Computed values

PBE run on monoclinic HfVS4 (C2/m, monoclinic) finished: total magnetic moment per atom = 0.17 Bohr magnetons per atom
revPBE run on tetragonal MnCoIn2 (P4/mmm, tetragonal) finished: total magnetic moment per atom = 1.01 Bohr magnetons per atom
PBE run on FeNiB2, slab cut parallel to the (010) plane, film thickness ~7 Å, plane indexed on the ordered lattice, Co replacing the outermost Fe atoms finished: total magnetic moment per atom = 0.19 Bohr magnetons per atom
PBE run on CoMnAs2 (Pmn21), (100) surface, 6.9 Å film finished: total magnetic moment per atom = 0.75 Bohr magnetons per atom
PBEsol run on cubic CoCu3(111) slab (Pm-3m, cubic), d_slab = 6.1 Å finished: total magnetic moment per atom = 0.31 Bohr magnetons per atom
PBE run on tetragonal Co2Cu(100) slab (I4/mmm, tetragonal), d_slab = 6.4 Å finished: total magnetic moment per atom = 1.16 Bohr magnetons per atom
r²SCAN run on rhombohedral CdNiSe2(11-20) slab (R3m, rhombohedral), d_slab = 4.1 Å finished: total magnetic moment per atom = 0.26 Bohr magnetons per atom
PBEsol run on monoclinic GdGaO3(001) slab (C2/m, monoclinic), d_slab = 5.8 Å finished: total magnetic moment per atom = 1.40 Bohr magnetons per atom
optB88-vdW run on Fe, slab cut parallel to the (0001) plane, approx. thickness 10 Å, Co instead of the outermost Fe (remark: doubtful) finished: total magnetic moment per atom = 0.69 Bohr magnetons per atom
PBE run on MoMn (Cmmm), (100) surface, 9.3 Å film finished: total magnetic moment per atom = 1.05 Bohr magnetons per atom
r²SCAN run on tetragonal VFe3N (P4/mmm, tetragonal) (remark: doubtful) finished: total magnetic moment per atom = 1.18 Bohr magnetons per atom
PBEsol run on tetragonal VRh2Sn(100) slab (I4/mmm, tetragonal), d_slab = 4.0 Å finished: total magnetic moment per atom = 0.00 Bohr magnetons per atom
LDA run on VCo2Sn (Fm-3m), (110) surface, 8.4 Å film finished: total magnetic moment per atom = 0.19 Bohr magnetons per atom
PBE run on KGdOSe (R3m), (11-20) surface, 7.7 Å film finished: total magnetic moment per atom = 1.75 Bohr magnetons per atom
PBEsol run on trigonal Ti2CrN3 (P-3m1, trigonal) finished: total magnetic moment per atom = 0.33 Bohr magnetons per atom
PBEsol run on tetragonal Mn2FeNi(110) slab (P4/mmm, tetragonal), d_slab = 4.0 Å finished: total magnetic moment per atom = 2.73 Bohr magnetons per atom
revPBE run on cubic CrFeCoSi(110) slab (F-43m, cubic), d_slab = 4.0 Å finished: total magnetic moment per atom = 1.63 Bohr magnetons per atom
optB86b-vdW run on VNiSi (F-43m), (110) surface, 9.6 Å film finished: total magnetic moment per atom = 0.00 Bohr magnetons per atom
PBE run on awaruite (FeNi3), (111) surface plane, d_slab = 6.0 Å finished: total magnetic moment per atom = 1.25 Bohr magnetons per atom
PBEsol run on Heusler MnAu2Al(110) slab, d_slab = 4.4 Å finished: total magnetic moment per atom = 1.10 Bohr magnetons per atom
WC run on Mn3Al (Fm-3m) (remark: not the ground state; doubtful: the run may have ended in a false, metastable or unconverged electronic or spin state) finished: total magnetic moment per atom = 0.65 Bohr magnetons per atom
PBEsol run on NiCu2, (010) film, about 11 Å thick, with Ag for the outermost Cu (remark: doubtful) finished: total magnetic moment per atom = 0.04 Bohr magnetons per atom
r²SCAN run on orthorhombic Fe2Ni(110) slab (Cmme, orthorhombic), d_slab = 3.5 Å finished: total magnetic moment per atom = 2.22 Bohr magnetons per atom
PBEsol run on spinel GeNi2O4 finished: total magnetic moment per atom = 0.57 Bohr magnetons per atom
vdW-DF-cx run on trigonal CrSeTe (P3m1, trigonal), free-standing 2D crystal, number of layers: 2 finished: total magnetic moment per atom = 0.79 Bohr magnetons per atom
PBEsol run on monoclinic FeCo2Pd2(001) slab (C2/m, monoclinic), d_slab = 10.4 Å finished: total magnetic moment per atom = 1.43 Bohr magnetons per atom
PBE run on trigonal MnFeTe2(11-20) slab (P-3m1, trigonal), d_slab = 4.1 Å finished: total magnetic moment per atom = 2.03 Bohr magnetons per atom
AM05 run on fcc Ni finished: total magnetic moment per atom = 0.64 Bohr magnetons per atom [expt.: saturation moment per atom 0.61 μB (fcc)]
RPBE run on rock-salt CeTe finished: total magnetic moment per atom = 0.49 Bohr magnetons per atom
PBE run on CoPt2Ni3, (100) film, about 13 Å thick (on the ordered crystal's own axes), with Ru for the outermost Pt finished: total magnetic moment per atom = 0.86 Bohr magnetons per atom
LDA run on hexagonal FeTe(10-10) slab, d_slab = 7.1 Å finished: total magnetic moment per atom = 1.10 Bohr magnetons per atom
HSE06 run on tetragonal CrNbO4(100) slab (I-4m2, tetragonal), d_slab = 5.8 Å finished: total magnetic moment per atom = 0.50 Bohr magnetons per atom